Computed values

crystal	system	theory	remark	O–N bond distance [Å]	harmonic wavenumber of the highest localised defect vibration (host immobilised) [cm-1]	net Bader charge of that oxygen atom [e]	net Bader charge of that nitrogen atom [e]
nitrogen substituting for oxygen in amorphous InGaZnO4 with a low density of 5.53 g/cm³	charge +1, as N bonded to an O, with O bonded to Zn at 2.04 Å, Ga at 2.11 Å, In at 2.42 Å, and N bonded to Ga at 1.93 Å, Zn at 1.99 Å, In at 2.56 Å	r2SCAN meta-GGA	a learned potential made the glass; the holes would rather be in the valence band	1.560	700	-0.91	-0.91